Calculated properties

According to ωB97M-V//r2SCAN+rVV10, the reaction B(C2H5)3(g) + H* → B(C2H5)2* + C2H6(g) (exchange with a surface group; the molecule's C atom bonds to the surface group's H atom, and the rest of the molecule stays on the surface) at a surface Ga atom on H-covered GaN(0001) (H on three top atoms in four, 1.05 nm² cell) (remark: not checked against measurements) has a pre-reaction adsorption energy, negative when bound of -0.79 eV, a reaction energy from separated reactants to separated products of 0.27 eV, a reaction energy to the adsorbed product state, referenced to the separated reactants, before desorption of -0.33 eV and a desorption energy E_des (gaseous product) of 0.60 eV.

At the DFT (PBEsol) level, C diffusion along the (10-13)[1-210] symmetric tilt grain boundary in hcp Ru (remark: the same calculation in r2SCAN missed its lab check) shows a relative energy of substitutional C, referenced to the most stable C state there of 2.84 eV and a relative energy of interstitial C, referenced to the most stable C state there of 0.00 eV.

At the detailed balance with unit sticking on rev-vdW-DF2 level, the SiF2/Ir(100) adsorption system (remark: this method missed its lab check on binding energies) shows a log10(kd/s⁻¹) for desorption at 200 °C of -18.0, a log10(kd/s⁻¹) for desorption at 300 °C of -11.9 and a log10(kd/s⁻¹) for desorption at 400 °C of -7.7.

At the r2SCAN+rVV10//rev-vdW-DF2 level, the reaction Hf(NH2)CpCl2* → Hf(NH2)CpCl* + Cl* on Hf/N-terminated HfN(100) (remark: this method puts whole depositions too far uphill) shows a ΔE of reaction with adsorbates at infinite separation of 0.08 eV.